DFT results

Formula; Symmetry; Theory; Volume per atom [Å^3/atom]
NbVP8; No. 5; r2SCAN; 16.6
MgScNi; No. 63; r2SCAN+rVV10; 18.4
Ba8SbAs3H4; No. 107; r2SCAN; 29.7
TaNbNiSi2; No. 8; PBEsol; 13.9